Task: estimate the transition-state theory on optB88-vdW//r2SCAN+rVV10 result for the reaction O-H* + MoCl5 → O-MoCl4* + HCl on amorphous SiO2 with 4.1×10¹⁴ OH/cm² (surface cell area 1.45 nm², p = 10 Pa) (remark: not checked against measurements; one patch of a glass that a learned potential made; the slab has a lower form).
Answer: Arrhenius activation energy of desorption of the gaseous product (250 °C) 0.32 eV and log10 of the rate constant of desorption of the gaseous product in s⁻¹ (250 °C) 11.5

Task: estimate the transition-state theory on r2SCAN+rVV10 result for the reaction O-H* + Mo(NMe2)4 → O-Mo(NMe2)3* + HNMe2 (Mo(NMe2)4 = tetrakis(dimethylamido)molybdenum) at a full inhibitor layer of bis(dimethylamino)dimethylsilane (bound by SiMe2(NMe2)2 + H* → SiC4H12N* + C2H7N; 1.8 per nm²), less one molecule per cell, on amorphous Al2O3 with 7.2×10¹⁴ OH/cm² (surface cell area 1.11 nm², p = 10 Pa) (remark: not checked against measurements; its electronic state is in doubt; one patch of a glass that a learned potential made; the slab has a lower form; with estimated vibrations).
Answer: Arrhenius activation energy of desorption of the gaseous product (250 °C) 1.02 eV, log10 of the prefactor of desorption of the gaseous product in s⁻¹ (250 °C) 18.8 and log10 of the rate constant of desorption of the gaseous product in s⁻¹ (250 °C) 8.9